Calculated properties

Within DFT (r2SCAN), CaGe2NbO7 in C2 is found to have a magnetic moment at the Nb site of 0.47 μB.
Within DFT (r2SCAN), TaVRu in P4/nmm, #129 is found to have a magnetic moment at the V site of 0.36 μB and a magnetic moment at the Ru site of -0.04 μB.
SrBiOsO6 in P-31c, #163 was studied in DFT (r2SCAN), where its magnetic moment at the Os site equals 0.53 μB.
Within r2SCAN+U, Na2LiUCl6 in R3, #146 is found to have a magnetic moment at the U site of 2.71 μB.
Within DFT (r2SCAN), Yb2W2C3 in C2/m is found to have a magnetic moment at the Yb site of 0.37 μB.
Within r2SCAN+rVV10, CsScCl3 in P63/mmc is found to have a magnetic moment at the Sc site of 0.12 μB.
Within r2SCAN+rVV10, Na2CrTi2Te6 in P-1, #2 is found to have a magnetic moment at the Cr site of 3.13 μB and a magnetic moment at the Ti site of 0.55 μB.
NaIn2PuBr6 in R3, #146 was studied in r2SCAN+rVV10, where its magnetic moment at the Pu site equals 4.79 μB.